Ga2SeS (space group P-6m2) was studied in rev-vdW-DF2, where its directional harmonic mean hole mass ⟨1/m_h*⟩⁻¹ equals 0.288 m_0.

Within DFT-PBE, Ta3MnLi2O8 (space group R3m) (+1% uniaxial strain along [0001]) is found to have a cell volume per atom of 11.8 Å³/atom.